- TiCu (Pm-3m), on the lattice of ScCu: r2SCAN modulus of rigidity (Hill average) 31.49 GPa, E_VRH 80.11 GPa, C11 83.48 GPa, C12 46.14 GPa, C44 44.70 GPa, maximum local spin moment 0.769 μB; vs observed: unstrained TiCu (amorphous): Young's modulus = 96.7 GPa (293 K)
- Ge5 Hf1 N8 (I-4, No. 82): PET-OMat-S (machine-learned potential) C11 179.0 GPa, C12 194.6 GPa, C13 133.7 GPa, C33 198.8 GPa, C44 94.15 GPa
- Al2 In1 N6 Y3 (P3m1, No. 156): PBEsol hole effective mass m_h* harmonically averaged over directions 0.812 m_e
- Fe1 Mn2 Sb1 (F-43m, No. 216): LDA bulk modulus B 226 GPa
- ordered InGa0.5Al0.5O3 (P-6m2, No. 187), -1.5% (0001) biaxial strain: PBE static dielectric constant 11.7
- Mo7 Nb1 (C2/m, No. 12): PBE DOS near E_F (about ±0.2 eV) 0.565 states/eV per atom
- ordered K0.4Na0.6Br (I4/mmm, No. 139): PBEsol density ρ 3.027 g/cm³, average nearest-neighbor distance ⟨d_NN⟩ 2.973 Å, lattice parameter a 4.421 Å, c-axis lattice parameter 30.69 Å, mean distance d_avg of the 6 nearest atoms from the Br site 3.108 Å
- ordered Al0.75In0.25N (I4/mmm, No. 139), +2.4% strain along the [001] axis, no transverse cell relaxation: SevenNet-l3i5 (machine-learned potential) ΔE vs. the undeformed cell 5.919 meV/atom, longitudinal stress in uniaxial tension (+) or compression (−) 7.692 GPa